[TASK] O vacancy with 2 N in place of 2 O beside it near the interface of amorphous Al2O3 on β-Ga2O3(-201), 1.1 Å into the β-Ga2O3 from interface 1 (remark: one site in one model; the same calculation in HSE06 missed its lab check): (0/-2) defect level above E_V of β-Ga2O3 = 2.51 eV
[TASK] H interstitial near the a-SiO2/β-Ga2O3(010) interface, 0.6 Å into the amorphous SiO2 from interface 2, bonded to 1 O at charge +1, bonded to 1 Ga at charge -1 (remark: one site in one model; one charge is only metastable; the same calculation in HSE06 missed its lab check): (+1/0) defect level above E_V of β-Ga2O3 = 5.37 eV